Task: estimate the PET-OMat-S (machine-learned potential) result for Ge2 S2 Sc2 Se3 in #164 (remark: doubtful: it includes the strain energy of another functional's geometry).
Answer: mixing energy relative to Sc₂Ge₂Se₅ and Sc₂Ge₂S₅ in the P3̄m1 structure 20.04 meV atom⁻¹